{"formula": "Li3OsO4 (lithium osmium oxide)", "sg": "Cmmm, #65", "xc": "r2SCAN, for its lowest face", "surface energy [J/m²]": 0.54, "ionisation energy of the face [eV]": 2.52}